Computed values

Within vdW-DF-cx+U, the Na_Ca defect in Ca3AlO (#221) (substitution level 1/24) is found to have an average DOS within approximately ±0.4 eV of the Fermi level of 0.560 states/eV per atom.

The Te_I defect (site 1 of 2) in NbBr2I2 (#71) (substitution level 1/16) was studied in optB88-vdW, where its net magnetic moment of the simulation cell (spin only) equals 0.998 μB and its largest atomic spin magnetic moment equals 0.385 μB.

Cs2TlRuF6 (110) (#225) (13.0 Å thick film) was studied in r2SCAN, where its computed bandgap energy equals 0.42 eV.

Within PBEsol, Ga substituting for Fe in Cs3FeBr5 (I4/mcm) (1 in 4) is found to have a net magnetic moment of the simulation cell (spin only) of 11 μB and a largest atomic spin magnetic moment of 3.176 μB.